Calculated properties

We ran DFT (PBEsol) on the (010) surface plane of orthorhombic Nb3As2P [Imm2, orthorhombic] (15.2 Å thick film) and found that its density of states within about 0.2 eV of the Fermi level is 0.471 states/eV per atom.

When the (10-10) surface plane of hexagonal Mg2RhAl3 [P6_3/mmc, hexagonal] (13.6 Å thick film) is calculated with mTASK, the work function is 3.5 eV.

When Au5Sn4 [I4/m] is calculated with PET-OMat-S (machine-learned potential), the shear modulus (Hill average) is 9.99 GPa, the Young's modulus (Hill average) is 28.34 GPa, the elastic constant C11 is 64.91 GPa, the elastic constant C12 is 54.99 GPa, the elastic constant C13 is 53.10 GPa and the elastic constant C33 is 69.60 GPa.

We ran DFT (r2SCAN) on the (110) surface of MgNb2Rh3 [P4/mmm] (8.2 Å film) and found that its mean distance to the nearest neighbour is 2.640 Å, its distance between the film's outermost nuclei is 6.875 Å and its shortest distance between two atoms is 2.571 Å.

We ran WC on the (010) surface plane of orthorhombic TaW3 [Immm, orthorhombic] (9.0 Å thick film) (remark: doubtful: it includes the strain energy of another functional's geometry) and found that its surface energy is 3.3 J/m2.

We ran DFT (r2SCAN) on the (100) surface plane of tetragonal La2Ir2Pt2P3 [I-4m2, tetragonal] (4.1 Å thick film) and found that its theoretical band gap is 0.0 eV.

When the (101) surface plane of tetragonal Y6In3O2 [I4/mmm, tetragonal] (4.6 Å thick film) is calculated with MS1 (remark: doubtful: it includes the strain energy of another functional's geometry), the surface energy is 1.0 J/m2.

We ran hybrid DFT (HSE06) on monoclinic LaPtGe2 [P2_1/m, monoclinic] and found that its density of states within about 0.4 eV of the Fermi level is 0.303 states/eV per atom.

We ran AM05 on the (010) surface plane of orthorhombic MgCdHg3Te5 [Imm2, orthorhombic] (6.9 Å thick film) and found that its electron affinity is 3.7 eV.

We ran hybrid DFT (HSE06) on a neutral I vacancy in a sheet of Mg2MnI6 (36-atom cell) and found that its theoretical widest gap near the Fermi level is 3.345 eV, its net spin moment of the cell is 19 μB and its largest spin moment on one atom is 4.688 μB.

When Sc(Zr) (site 1 of 2) in trigonal HfZr2TiSe8 [P3m1, trigonal] (on 1 of 8 sublattice sites) is calculated with rVV10, the substitution energy is -0.1 eV.

We ran DFT (r2SCAN) on the (110) surface plane of tetragonal ScTiNi2 [P4/mmm, tetragonal] (8.5 Å thick film) and found that its surface energy is 1.5 J/m2.

When a (11-20) slab of Y2C (t ≈ 7 Å, outermost Y atoms replaced with Sc) is calculated with DFT (PBEsol), the theoretical band gap is 0.0 eV.

When hexagonal InBiO2 [P6_3/mmc, hexagonal] is calculated with DFT (r2SCAN), the lattice constant a is 3.352 Å, the lattice constant c is 13.81 Å, the density is 8.789 g/cm³, the mean distance to the nearest neighbour is 2.255 Å and the shortest distance between two atoms is 2.214 Å.

When the (10-10) surface plane of hexagonal Sc3Ru2IrAl3 [P-62m, hexagonal] (5.9 Å thick film) is calculated with rev-vdW-DF2, the density of states within about 0.2 eV of the Fermi level is 0.563 states/eV per atom.

We ran DFT (PBEsol) on rhombohedral InAl3BAs5 [R3m, rhombohedral] and found that its volume is 22 Å³/atom.

When a neutral I interstitial in Rb2CoI4 [P21/m] (28-atom cell) is calculated with r2SCAN+rVV10, the net spin moment of the cell is 11 μB and the largest spin moment on one atom is 2.487 μB.

When tetragonal Ca3Pd2Au [P4/mmm, tetragonal] is calculated with HSE12, the theoretical band gap is 0.0 eV.

We ran HSE12 on a (10-10) slab of La3IrNi2Zn3 (thickness t ≈ 12 Å (ordered-cell indices)) and found that its work function is 2.6 eV.

When the (10-11) surface of Co3Cu2 [R-3m] (8.5 Å film) is calculated with MACE-MPA-0 (machine-learned potential), the surface energy is 2.0 J/m2.

We ran SevenNet-l3i5+D3(BJ) (machine-learned potential) on orthorhombic Ta3O7F [Cmmm, orthorhombic] and found that its formation energy is -2.9 eV/atom.

When V(Sr)^0 in orthorhombic SrHgSn [Cmc2_1, orthorhombic] (supercell of 24 atoms) is calculated with hybrid DFT (HSE06), the density of states within about 0.4 eV of the Fermi level is 0.245 states/eV per atom.

We ran DFT (r2SCAN) on Y3Ru2Zn [P4/mmm] and found that its lattice constant a is 3.426 Å, its lattice constant c is 10.56 Å, its density is 7.156 g/cm³, its mean distance to the nearest neighbour is 2.951 Å and its shortest distance between two atoms is 2.906 Å.

We ran DFT (PBEsol) on V(La)^0 in rhombohedral RbLaS2 [R-3m, rhombohedral] (28-atom host supercell, chemical potentials taken from the elemental phases) and found that its formation energy is 10.2 eV.

When orthorhombic Sr2CaSe3 [Cmcm, orthorhombic] is calculated with hybrid DFT (HSE06), the formation energy is -2.1 eV/atom.

When V(Bi)^0 in rhombohedral RbInBiH [R3m, rhombohedral] (32-atom host supercell, chemical potentials taken from the elemental phases) is calculated with r2SCAN+D3(BJ), the formation energy is 2.1 eV.

We ran MS-PBEl on O(N) (site 2 of 3) in hexagonal Ti2W3N5 [P-6m2, hexagonal] (on 1 of 20 sublattice sites) and found that its density of states within about 0.4 eV of the Fermi level is 0.328 states/eV per atom.

When Sr3Ir2Ga4 [C2/m] is calculated with vdW-DF, the density of states within about 0.2 eV of the Fermi level is 0.594 states/eV per atom.

We ran r2SCAN+D3(BJ)-ATM on B(C) (site 2 of 5) in orthorhombic Si8C7Ge [Pmm2, orthorhombic] (on 1 of 14 sublattice sites) and found that its density of states within about 0.4 eV of the Fermi level is 0.023 states/eV per atom.

We ran mBEEF on Sb(Os) in orthorhombic OsBr4 [Cmmm, orthorhombic] (on 1 of 6 sublattice sites) (remark: doubtful: it includes the strain energy of another functional's geometry) and found that its substitution energy is -2.0 eV.

When Ga(Cd) in tetragonal Cs2Cd2AsBi [P4mm, tetragonal] (on 1 of 8 sublattice sites) is calculated with DFT (r2SCAN), the lattice constant a is 4.918 Å, the lattice constant c is 8.812 Å, the mean distance from the doped site to its 4 nearest neighbours is 2.833 Å and the change in volume per atom is 0.165 %.

When orthorhombic Rb2TeSe2 [Cmc2_1, orthorhombic] is calculated with DFT (PBEsol), the volume is 33 Å³/atom.